formula & symmetry & case & theory & result \\
\hline
Rb$_{2}$Na(CO$_{3}$)$_{2}$ & R-3m, rhombohedral & - & r²SCAN & carbon 2p density of states at the Fermi energy per eV per carbon atom 0.001; oxygen 2p density of states at the Fermi energy per eV per oxygen atom 1.16 \\
LuNiO$_{3}$ & P2$_{1}$/c, monoclinic & - & r²SCAN+U & conduction-band effective mass 1.50 m0 \\
La2ZnP4 & P-4m2 & - & r²SCAN & optical dielectric constant (real part, 633 nm) 4.7; imaginary part of the relative permittivity at 633 nm 6.3 \\
BaIr$_{2}$Al$_{9}$ & P6/mmm, hexagonal & - & r²SCAN & barium 5d density of states at the Fermi energy per eV per barium atom 0.17; iridium 5d density of states at the Fermi energy per eV per iridium atom 0.091; aluminum 3p density of states at the Fermi energy per eV per aluminum atom 0.10 \\
Ag2ScF6 & Pnnm & - & r²SCAN & calculated bandgap energy 0.0 eV \\
RbTlOsCl$_{6}$ & C2, monoclinic & - & r²SCAN+rVV10 shifted to the HSE06 gap & static index of refraction (electronic only) 1.97; high-frequency relative permittivity 3.90; refractive index n (λ = 589 nm) 2.01; Δn (long-wavelength limit) 0.114; birefringence (λ = 589 nm) 0.249; direct absorption onset at α = 1 μm⁻¹ 1.57 eV \\
LaVN$_{3}$ & P1, triclinic & - & r²SCAN & calculated E$_{g}$ (direct) 1.28 eV \\
CoTiRuO$_{6}$ & P-31c, trigonal & 99Ru Mössbauer parameters & r²SCAN & chemical isomer shift of Ru relative to ruthenium metal 0.14 mm/s; Mössbauer quadrupole coupling of ruthenium 0.28 mm/s; principal EFG component V$_{zz}$ at the Ru site 3.59 ×10²¹ V/m²; asymmetry parameter of the electric field gradient at Ru 0.00 \\
Zn$_{2}$Ta$_{2}$O$_{7}$ & C2/c, monoclinic & - & r²SCAN & average partial charge on zinc by Bader partitioning 1.40 e; average partial charge on tantalum by Bader partitioning 2.94 e; average partial charge on oxygen by Bader partitioning -1.24 e \\
KCuPuTe$_{3}$ & Cmcm, orthorhombic & - & r²SCAN+rVV10 & magnitude of e²qQ/h at the Cu site 0.586 MHz; position of the highest-frequency peak in the copper NQR spectrum 0.293 MHz \\
SrPd5Bi2 & Immm & - & r²SCAN & average partial charge on strontium by Bader partitioning 1.43 e; average partial charge on palladium by Bader partitioning -0.41 e; average partial charge on bismuth by Bader partitioning 0.31 e \\
MgZn & Pm-3m & - & r²SCAN & unscreened Drude plasma frequency ħω_p 9.08 eV; lowest plasmon energy 11.66 eV; plasmonic quality factor −ε$_{1}$/ε$_{2}$ at 633 nm 3.8; fraction of incident sunlight absorbed by an opaque specimen 13 %; daylight transmittance of a 10 nm film 26 %; interband ε$_{2}$ averaged over 800–2500 nm 56 \\
SrC$_{2}$O$_{4}$·H$_{2}$O & P-1, triclinic & - & r²SCAN & bulk modulus B 22.2 GPa \\
MgRh$_{2}$Zn$_{6}$ & C2/m, monoclinic & - & r²SCAN & principal EFG component V$_{zz}$ at the Mg site 1.75 ×10²¹ V/m²; asymmetry parameter of the electric field gradient at Mg 0.13; magnitude of e²qQ/h at the Mg site 8.40 MHz; position of the highest-frequency peak in the magnesium NQR spectrum 2.51 MHz; principal EFG component V$_{zz}$ at the Rh site 3.92 ×10²¹ V/m²; asymmetry parameter of the electric field gradient at Rh 0.69 \\
Y$_{2}$MgVO$_{6}$ & P2$_{1}$/c, monoclinic & - & r²SCAN+U shifted to the HSE06 gap & n (λ = 589 nm, E at 8° to a) 2.08; refractive index n along [010] at λ = 589 nm 2.09; refractive index (589 nm, nearly ⊥ ab plane) 2.15 \\
W3MoTe2Se6 & P-6m2 & - & r²SCAN+rVV10 & electron DOS effective mass 1.3 m0; N$_{c}$ at room temperature 3.9e+19 cm⁻³; CB1–CB2 separation 0.27 eV; hole mass 0.90 m0; valence-band density-of-states effective mass 1.8 m0; N$_{V}$ (300 K) 6.3e+19 cm⁻³ \\